At the r2SCAN+rVV10 level, SiH2(NHtBu)2 adsorbed on hydroxylated bixbyite Y2O3(111), with 3.1 bridging OH per nm² (undissociated, 0.52 molecules/nm²) shows a Bader charge on the adsorbate (net, positive for electron loss) of 0.01 e and an E_vac(after adsorption) − E_vac(before adsorption) of 0.16 eV.

At the rev-vdW-DF2 level, SiH₂Cl₂ adsorbed on the N(CH₃)₂-precovered, Si-terminated C54-TiSi₂(111) surface (3.7 N(CH₃)₂/nm²) (supercell area of 1.36 nm²) (remark: an adsorbed state may be short-lived; it may split as it lands) shows a Bader charge on the adsorbate (net) of -0.01 e, a work function shift upon adsorption of 0.21 eV and an ω_max of the adsorbate (harmonic) of 2217 cm^-1.

At the r2SCAN+rVV10 level, SiMe2(NMe2)2 adsorbed on 4H-SiC(0001), with one OH on each top Si atom (undissociated, 1.02 molecules/nm²) (remark: an idealized termination) shows a Bader charge on the adsorbate (net, positive for electron loss) of 0.05 e and an E_vac(after adsorption) − E_vac(before adsorption) of -0.46 eV.

At the r2SCAN+rVV10 level, (2,4-dimethylpentadienyl)(ethylcyclopentadienyl)ruthenium adsorbed on Ru(0001), with a full layer of H in fcc hollows (coverage 0.99 per nm², intact) shows a Bader charge on the adsorbate (net, positive for electron loss) of 0.07 e and a Δφ upon adsorption of -0.98 eV.